DFT results

r²SCAN predicts that (100) cleavage of ZrAl3 (I4/mmm) (D0₂₃ type, interlayer spacing at the cut 2.00 Å, symmetric mixed Zr–Al termination) has a cohesive stress at a rigid separation of 1.05 Å of 21.8 GPa, a cohesive stress at a rigid separation of 1.4 Å of 14.7 GPa, a cohesive stress at a rigid separation of 1.9 Å of 5.75 GPa, a cohesive stress at a rigid separation of 2.6 Å of 1.81 GPa and a cohesive stress at a rigid separation of 3.6 Å of 0.72 GPa.
HSE06-D3(BJ)//r2SCAN+rVV10 predicts that the reaction Zn* + CH3CN(g) → Zn(CH3CN)* at a top Zn atom (originally bonded to 5 F) on ZnF2(110) (1.65 nm² cell) (remark: not checked against measurements) has a ligand-uptake reaction energy of -1.20 eV.
GGA-PBEsol gives Au segregant at the coincidence interface between Cu(111) and β-Si3N4(0001) (area per solute 0.50 nm², supercell with 9:1 surface cells, rotation angle 0°, in-plane strains in Si3N4 of -0.3% and -0.3%) (remark: the same calculation in r2SCAN missed its lab check; an idealized interface, with no sites tried inside the Si3N4; the fracture surfaces are metastable; the conductor would break within itself first; includes a transfer of charge that parted faces wouldn't have) a Rice-Wang change in work of separation per solute atom, solute on the Si3N4 fracture surface (negative if embrittling) of 0.84 eV.
r2SCAN ΔSCF on r2SCAN+rVV10 geometries predicts that a surface Zr atom (bonded to 6 O, and to F of the adsorbate; 1.1 Å below the adsorbate-free surface's top heavy atom; one of 3 alike) beside intact adsorbed WF6 on bare monoclinic ZrO2(-111) (coverage 0.75 per nm²) (remark: its lab check passed, but had no case like this; at best metastable, as a reacted form is lower; less sure for a transition metal in a compound) has a zirconium 3d5/2 core-electron binding energy shift (ΔCEBE) from the same level in the substrate of 0.22 eV, an initial-state contribution to the substrate-referenced zirconium 3d5/2 binding-energy shift of 0.09 eV and a relaxation contribution to the Zr 3d5/2 chemical shift with respect to the substrate peak of 0.13 eV.
RPBE on rescaled r2SCAN geometries gives cleavage through a sheet of Bi on Cu sites in the (111) plane of Cu (Fm-3m) (9.04 Bi per nm² or 1 per 2 primitive cells of the plane, neutral cell, cut between atomic planes 2.06 Å apart) (remark: not checked against measurements; the guests by themselves already part the crystal) a Griffith work of fracture after relaxation (both fracture surfaces together) of 0.581 J m⁻².
HISS predicts that (V_O + H) near the interface of β-Ga2O3(-201) with overlying amorphous Al2O3 (distance into β-Ga2O3 from interface 1: 6.0 Å) (remark: one site in one model; not checked against measurements) has a hydrogen binding energy (positive when bound, relative to the free atom) for a charge-conserving reaction at q = +1 of 3.64 eV and a binding energy (positive if bound) relative to a free H atom (Fermi level at the CBM of β-Ga2O3) of 1.89 eV.
r²SCAN gives the B_Ga-N_i associate in α-GaN (charge -1, Cs symmetry, local vibrational mode: the 7th highest of 10, mostly of atoms other than the defect's B and N, in a phonon gap) a mode kinetic energy fraction on N at 1.70 Å from the defect's B of 0.37, a mode kinetic energy fraction on N at 1.69 Å from the defect's B of 0.36, a proportion of the vibrational mode's kinetic energy localised on the boron of the defect of 0.06 and a proportion of the vibrational mode's kinetic energy localised on the nitrogen of the defect of 0.02.
DFT-LDA gives tetragonal (P42/nmc) Hf0.5Zr0.5O2 with Mg on 6.25% of the cation sites and Ta on 12.5% of the cation sites (stress-free, one quasi-random Hf13Zr13Ta4Mg2O64 cell) (remark: not checked against measurements; the tetragonal cell is distorted, and is tetragonal only on average) an average high-frequency dielectric constant ε_∞ of 5.38.
r²SCAN predicts that Cr on B's site in Al7BN8 (Cm) (an ordered alloy) has a shortest Cr–N bond length, q = +3 of 1.75 Å, a displacement of Cr from the lattice site in charge state +3 of 0.08 Å, a shortest Cr–N bond length, q = 0 of 1.98 Å, a displacement of Cr from the lattice site in charge state 0 of 0.18 Å, a shortest Cr–N bond length, q = -1 of 2.04 Å and a displacement of Cr from the lattice site in charge state -1 of 0.17 Å.
ωB97M-V/SMD//B3LYP-D4 predicts that Cl⁻ attack on an Al(OH)2(H2O)-OAl(OH)2(H2O) cluster representing Al2O3 with Al–O bond rupture in aqueous medium (3 additional explicit waters, etchant concentration 1 mol/L, via initial coordination of the entering group to the metal) (remark: this method missed its lab check; includes the metal's uptake of water; the metal may hold too few waters; forms with a further bridge, which can be much lower, were left out) has a G_rel of the intermediate after coordination of a new non-water ligand to the metal and before bond cleavage (25 °C, reference: separated reactants) of -0.8 kJ mol⁻¹ and a G(product complex) − G(separated reactants) at 25 °C of 10.8 kJ mol⁻¹.
HSE predicts that Si on C's site near the interface of nitrided SiO2 on the polar faces of 4H-SiC (0.4 Å into the 4H-SiC from interface 2, the C face, (000-1), of 4H-SiC against nitrided SiO2, at a site bonded to 1 O + 3 Si) (remark: one site in one model; one charge is only metastable; includes a wider rearrangement of the stack; not converged with the cell's size; this method missed its lab check) has an E(+2/+1) − E_V in terms of the 4H-SiC valence band edge of -0.18 eV, a +2/+1 defect level measured down from the conduction-band bottom of 4H-SiC of 3.31 eV, an ε(+2/+1) − E_VBM, a-SiO2 of 2.09 eV and a depth of the (+2/+1) defect level below the conduction band edge of amorphous SiO2 of 5.38 eV.
PBEsol ΔSCF on r2SCAN+rVV10 geometries predicts that an O atom (bonded to H and C, and to Ti of the surface; donating an H bond to F) of intact adsorbed EtOH on fluorine-terminated anatase TiO2(101) with 5.2 terminal and 5.2 bridging F atoms per square nanometre (θ = 0.86 nm⁻²) (remark: its lab check passed, but had no case like this) has an O 1s BE (vs. E_vac of the adsorbate-free surface, one-point calibration to experiment) of 539.52 eV and an oxygen 1s core-electron binding energy shift (ΔCEBE) from the same level in the substrate of 2.26 eV.
r2SCAN on r2SCAN+rVV10 geometries gives a surface S atom (bonded to 3 Zn, and to Zn of the adsorbate; 2.0 Å below the adsorbate-free surface's top heavy atom) beside the adsorbed product of the step S-H* + ZnEt2 → S-ZnEt* + C2H6 on zinc-blende ZnS(110) with a monolayer of H2S (one per top-layer Zn) that is one-third dissociated to SH and H (θ = 0.82 nm⁻²) (remark: the surface is metastable, as it has a lower form; the product may have lower forms) a Bader effective charge of sulfur in the ground state of -0.95 e and a QTAIM charge of S in the presence of the core hole, including the hole's charge of -0.62 e.
HSE predicts that a Mg_Ge center in alpha-quartz GeO2 (lowest-energy configuration for each charge state) (remark: not checked against measurements) has a defect relaxation volume in charge state -2 at E_F = E_VBM of 10.0 Å³, a relaxation volume ΔV_rel of the -2 charge state, Fermi energy at the conduction band edge of -7.9 Å³, a dΔE_f/dε for (001) in-plane biaxial strain (positive in tension), q = -2, ε_F = 0 at the VBM of -52 meV/%, a lowest slope of formation energy vs. tensile strain among defect orientations, uniaxial stress along [100], charge -2, Fermi level at the valence band maximum of -29 meV/% and an upper limit over orientations of the formation energy vs. tensile strain slope, uniaxial stress along [100], charge -2, Fermi energy at the valence band edge of 0 meV/%.
HSE predicts that the S_O-V_Ga associate in monoclinic Ga2O3 (with the Ga site 4-coordinated by O (⟨d⟩ = 1.84 Å) and the O site 3-coordinated by Ga (⟨d⟩ = 1.87 Å), net spin moment 1 μ_B at q = +2, 0 μ_B at q = +1, q = +1 metastable) (remark: it has rearranged away from the named sites; one charge is never the lowest (negative U); the same atoms are lower as another defect; the host also self-traps holes; such barriers missed their lab check, and real ones can be far lower) has a hole capture barrier from Marcus theory (initial charge state +1) of 0.38 eV.
HSE06 ΔSCF on r2SCAN+rVV10 geometries gives a Si atom (in H5Si2; bonded to 2 H and Si, and to O of the surface) of reacted Si2H6 (split into H5Si2 (on Hf and O) and H (on Hf)) on pristine (001) facet of m-HfO2 (θ = 0.95 nm⁻²) (remark: its lab check passed, but had no case like this; the surface is metastable, as it has a lower form; other products may be lower) a Si 2p3/2 BE (vs. E_vac of the adsorbate-free surface, one-point calibration to experiment) of 107.14 eV.
r2SCAN + T-matrix and Boltzmann transport predicts that Hf on Si's site in β-Si3N4 (P63/m) (charge -2, no free-carrier scattering, averaged over directions) (remark: this method missed its lab check on dopants that give free carriers; the defect's scattering is probably a little low; rough, as it's largely extrapolated to long waves; this method makes the pure crystal's conductivity far too high) has a κ_ph (T = 300 K, n_def = 1 × 10²¹ cm⁻³) of 15.2 W/(m K).
HSE06//r2SCAN+rVV10 predicts that the removal of one surface atom as SiI(g) on I-for-H exchanged 4H-SiC(0001) (6.1 per nm²) starting from one H on every top Si (0.98 nm² slab cell) (remark: not checked against measurements; an upper bound; on the hexagonally stacked one of this polytype's two terraces) has an energy required for removal at the least strongly held site found, any ligands being taken from the surface of 7.94 eV.
rev-vdW-DF2 gives the band of the antisymmetric C-H stretch of CH3 bonded to Si (4 modes per cell) at the reacting site after the step SiMe3* → SiMe2* + Me* (earlier: SiMe3(NMe2) dissociates at its bond to NMe2) on bare Ir(111) (1.0 nm² cell) (remark: not checked against measurements; the product may have lower forms) an absolute IR intensity A per cell (E-field perpendicular to the surface) of 8.8 km/mol.
LC-ωPBE gives a dangling bond on Si bonded to two O and one Ge, near the interface between SiO2 and the underlying Ge(001) (1.1 Å into the amorphous SiO2 from interface 2, total charge 0, reaction: Si• + HCl → Si-Cl + H) (remark: one path at one site in one model; the products have a lower arrangement; not checked against measurements) a final-state energy on the reaction path, measured from the unreacted neutral dangling bond and isolated HCl of 0.56 eV.
DD-PBE0 on HSE06 geometries predicts that the In_Sn-In_Sn associate in rutile SnO2 (P42/mnm) (charge -1, spin 1/2, about Cs symmetry, nucleus: Sn with 6 O at 2.03 to 2.09 Å, 3.71 Å from the atom with the most spin) (remark: the isotropic part lacks core polarization) has an isotropic ¹¹⁹Sn hyperfine coupling constant A_iso of 10.9 MHz and an A_dip(¹¹⁹Sn) (A∥ = A_iso + 2A_dip) of -0.43 MHz.
r²SCAN predicts that cation-codoped polar orthorhombic ZrO2 containing Ga (3.12% of cation sites) and V (3.12% of cation sites) (zero stress, one Zr30GaVO64 special quasirandom structure (SQS)) has an average clamped static dielectric constant of 29.1, an ε_a at fixed strain (static, long axis) of 23.0, a low-frequency dielectric constant along [010], clamped cell of 31.4 and an ε_cc(0) at fixed strain, c being the polar axis of 33.0.
RPBE ΔSCF on r2SCAN+rVV10 geometries gives a C atom (bonded to H and 2 C; one of 2 alike) of intact adsorbed CoCp(CO)2 on clean (111) surface of aluminum (θ = 0.91 nm⁻²) (remark: not checked against measurements; partly dissociated, with a bond stretched by over 18%) a core-level C 1s binding-energy shift (relative to C bonded to H, 2 C and Co in gaseous CoCp(CO)2, after adding the adsorbate-free surface's work function) of -3.04 eV.
HSE predicts that Te on Si's site near the interface of pseudomorphic Si0.75Ge0.25 on Si(001) (2.1 Å into the Si0.75Ge0.25 from interface 1, at a site bonded to 4 Si) (remark: one site in one model) has a total spin magnetization in charge state 0 of 0.00 μB, a d_min of the Te atom (bond to Si, q = 0) of 2.644 Å and an atomic charge of Te in the intrinsic atomic orbital basis, charge state 0 of 0.27 e.